Crystal, Symmetry, System, Functional, Remark, Result
gas-phase dissociative electron attachment e⁻ + Pd(acac) → Pd + acac⁻, -, acac: acetylacetonato, r2SCAN-D4//ωB97X-D3(BJ), not checked against measurements, 0 K thermochemical limit for the reaction 0.32 eV
"indium gallium oxide (amorphous, 1 In per 5 Ga)", -, "O atom (neighbours Ga at 1.89 Å (which has 4 O), In at 2.20 Å (5 O), In at 2.27 Å (6 O), In at 2.34 Å (6 O); 3.32 Å from the defect) at an O vacancy holding one H (charge 0; as H on metal; the missing O was bonded to 1 In and 2 Ga; nearest metals Ga at 1.9 Å, In at 2.1 Å, Ga at 2.1 Å, Ga at 3.1 Å and Ga at 3.6 Å)", r2SCAN meta-GGA, a learned potential made the glass; this form is never the stable one in HSE06, site-projected s spin magnetisation (PAW sphere) 0.006 electrons; atomic p spin population (PAW sphere) 0.045 electrons
AlCl adsorbed on the Mo (110) facet, -, -, rev-vdW-DF2, "some starts fell apart, so it may be short-lived", shortest Al–Mo bond length between adsorbate and surface 2.63 angstrom; Al–Cl bond distance in the adsorbate 2.11 angstrom
dissociative electron attachment to gas-phase CFClBr2 yielding Cl⁻ and CFBr2, -, -, ωB97M-V//ωB97X-D3(BJ), not checked against measurements, 0 K thermochemical limit for the reaction -0.35 eV
wurtzite AlN with Mg on 8.33% of the cation sites and Hf on 8.33% of the cation sites, -, "(0001) film at -2% biaxial strain, one quasi-random Al40Mg4Hf4N48 cell", GGA-PBEsol, not checked against measurements, ε⊥(0) relative to c at fixed strain 8.63; static k value along c at fixed strain 10.92
"aqueous conversion of [In(NO3)(OH)(H2O)4]⁺ (octahedral, singlet, ligand bound by 1 O) to [In(NO3)(OH)(H2O)3]⁺ (octahedral, singlet, ligand bound by 2 O)", -, "balanced by liquid water; ligand, in any protonation state: nitrate", ωB97M-V/SMD//B3LYP-D4 with no outer waters, not checked against measurements, standard Gibbs free energy change at 25 °C 6.2 kJ/mol
HF on the (111) surface of rhodium precovered with 13.9 fluorine atoms per nm², -, surface cell area 1.01 nm², rev-vdW-DF2, this method missed its lab check on clean surfaces; an adsorbed state may be short-lived, energy of adsorption (negative = exothermic) 0.15 eV; weakening of adsorption relative to the clean surface (positive if weaker) 0.33 eV
AlClF2 adsorbed on Al/Co-terminated CoAl(110), -, -, optB88-vdW//rev-vdW-DF2, the same calculation in rev-vdW-DF2 missed its lab check, "energy of adsorption (negative = exothermic) -2.01 eV; formation energy (reference phases: Al(s), HCl(g), HF(g), H2(g)) -5.82 eV"
VSi2, P6222, Ni on V's site, r2SCAN meta-GGA, -, relaxation volume in a 243-site supercell -1.7 Å^3; separation between the defect atom and its nearest Si neighbour 2.49 angstrom; Bader charge on the Ni point-defect atom -0.19 e
isolated neutral F–Ru diatomic system, -, lowest electronic state identified, scalar-relativistic r2SCAN, -, energy of the second-lowest electron configuration found relative to the lowest at r = 0.2 Å 0.44 eV; energy of the second-lowest electron configuration found relative to the lowest at r = 0.6 Å 0.11 eV; energy of the second-lowest electron configuration found relative to the lowest at r = 0.7 Å 0.39 eV; energy of the second-lowest electron configuration found relative to the lowest at r = 0.8 Å 0.51 eV; energy of the second-lowest electron configuration found relative to the lowest at r = 0.9 Å 0.46 eV; energy of the second-lowest electron configuration found relative to the lowest at r = 1 Å 0.32 eV
an isolated pair of neutral C and N atoms, -, "lowest electronic state found, spin-unrestricted", scalar-relativistic r2SCAN, -, difference between the numbers of majority- and minority-spin electrons at 0.25 Å 1; difference between the numbers of majority- and minority-spin electrons at 0.3 Å 1; difference between the numbers of majority- and minority-spin electrons at 0.35 Å 1; difference between the numbers of majority- and minority-spin electrons at 0.4 Å 1; difference between the numbers of majority- and minority-spin electrons at 0.45 Å 1; difference between the numbers of majority- and minority-spin electrons at 0.5 Å 1
pristine RuAl(110), -, "Br atom (bonded to Si, and to Ru of the surface; one of 2 alike) of intact adsorbed SiBr4, coverage = 1.00/nm2", RPBE ΔSCF on r2SCAN+rVV10 geometries, "not checked against measurements; at best metastable, as a reacted form is lower", Br 3d5/2 binding energy shift relative to Br bonded to Si in gas-phase SiBr4 (work function of the adsorbate-free surface added) -1.46 eV